At the DFT-LDA level, AlBN2 (R3m) shows a calculated direct band gap of 3.877 eV.